Computed values

germanium(IV) oxide (GeO₂) (space group Cc, #9), (010) facet, thickness t = 13.4 Å by HSE06 hybrid DFT (remark: doubtful: the cells may differ in a second way, such as a distortion that only some of them made, so their differences needn't come from the stated change) => ionization energy 8.64 eV
Cd3Zn2Te5 (space group I-4m2) by bond-order (force field) => elastic constant C44 25.86 GPa, Poisson's ratio (Hill average) 0.306, longitudinal speed of sound in a polycrystal 3.470 km/s, transverse speed of sound in a polycrystal 1.836 km/s, elastic Debye temperature 193.9 K
Ni₃AgCo₂Sn₂ (space group Pm, #6) by r2SCAN meta-GGA => density of states within about 0.4 eV of the Fermi level 0.706 states/eV per atom, spin polarisation near the Fermi level -33.42 %, largest spin moment on one atom 1.744 μB
Mg₆MnGa₂, slab model of the (101̄0) surface, ~14 Å thick, indexed on the ordered crystal's axes, outermost Ga replaced by Al by DFT-LDA => calculated band gap 0.00 eV
La₇Ac (space group Fm3̄m, #225) by r2SCAN meta-GGA => density 6.576 g/cm³, mean distance to the nearest neighbour 3.769 Å, lattice constant a 10.66 Å, mean distance from Ac to its 12 nearest neighbours 3.769 Å, mean distance from La to its 12 nearest neighbours 3.769 Å
Ba₃MnGe₂O₈ (space group P3̄m1, #164), neutral Mn on the Ge site (MnGe), simulation box of 28 atoms by r2SCAN meta-GGA => mean outward shift of the defect site's first shell of neighbours 0.072 Å, largest shift of a host atom 0.127 Å
CaCu2S2 (space group P-3m1), (11-20) surface, 3.8 Å film by DFT-LDA => electron affinity 3.05 eV
ordered Ga₀.₇₅Al₀.₂₅P (space group I2₁2₁2₁, #24), neutral vacancy on the P sublattice (VP) (next to 4 Ga), 32-atom supercell, elemental reference states by DFT-LDA (remark: doubtful: it includes the strain energy of another functional's geometry) => formation energy 3.63 eV
Pd3Sb2 (space group Ibam), (010) surface, 21.7 Å film by HSE06 hybrid DFT => density of states within about 0.2 eV of the Fermi level 0.306 states/eV per atom
Zr₃PdNi₃As₄ (space group Pm, #6) by r2SCAN meta-GGA => density of states within about 0.4 eV of the Fermi level 0.342 states/eV per atom
Zn₅S₂SeTe₂ (space group R3m, #160), (112̄0) facet, thickness t = 8.1 Å by r2SCAN meta-GGA => calculated smallest direct gap 2.439 eV
NbW₃Mo₈ (space group Cmmm, #65) by BEEF-vdW => density of states within about 0.4 eV of the Fermi level 0.582 states/eV per atom
Au₄GeO₄ (space group P4₂/n, #86) by r2SCAN meta-GGA => hole mass (harmonic mean over directions) 1.327 m_e, shear modulus (Hill average) 11.28 GPa, Young's modulus (Hill average) 32.40 GPa, elastic constant C11 93.42 GPa, elastic constant C12 72.10 GPa, elastic constant C13 84.09 GPa
MnFe4Ni2Ga (space group Amm2) by r2SCAN meta-GGA => density of states within about 0.4 eV of the Fermi level 0.762 states/eV per atom, spin polarisation near the Fermi level -54.15 %, largest spin moment on one atom 3.710 μB
La2Sc2BiSb (space group I4mm), (100) surface, 9.0 Å film by vdW-DF3-opt2 => calculated band gap 0.00 eV
Au2AgIn2Sn (space group P-4m2) by DFT (PBEsol) => density of states within about 0.4 eV of the Fermi level 0.351 states/eV per atom
CuPSe (space group Pnma, #62) by rev-vdW-DF2 => calculated band gap 0.00 eV
Ti₄AlSnC₂ (space group P6̄m2, #187), (112̄0) facet, thickness t = 7.7 Å by DFT (PBEsol) => work function 3.53 eV
dihafnium silicide (Hf₂Si) (space group I4/mcm, #140), (100) facet, thickness t = 13.0 Å by DFT-LDA (remark: doubtful: it includes the strain energy of another functional's geometry) => surface energy 2.87 J/m2
CaNiSi2, (11-20) film, about 8 Å thick (on the ordered crystal's own axes), with Ba for the outermost Ca by DFT (PBEsol) => mean distance to the nearest neighbour 2.478 Å, height between the outermost atoms 6.986 Å, distance from a replaced site to the nearest atom of the rest of the film 3.245 Å
Ba₂CaTaO₆ (space group C2/m, #12), Na on the Ca site (NaCa), sublattice concentration 1/4 by r2SCAN+SOC (remark: doubtful: it includes the strain energy of another functional's geometry) => substitution energy 5.33 eV
TaIr3Si2 (space group P4/mmm) by HSE06 hybrid DFT => density of states within about 0.4 eV of the Fermi level 0.342 states/eV per atom
ScNi3PtAu (space group R3m) by MACE-MPA-0 (machine-learned potential) => bulk modulus 159 GPa
SrCa₂Au₃ (space group P4/mmm, #123) by HSE06 hybrid DFT => calculated band gap 0.00 eV